Simulation summary

DFT (r2SCAN) run on non-crystalline Ge19Se72S9 (at.%) (remark: a learned potential made the glass) finished: static dielectric constant ε0 = 7.34